r2SCAN predicts that chalcopyrite ZnSnN2 (I-42d) (+0.5% biaxial strain in the (001) plane) (remark: without LO-TO splitting) has a highest zone-center phonon frequency of 658 cm⁻¹.
HSE06 predicts that PtAu3 (P4/mmm, #123) has a calculated band gap of 0.0 eV.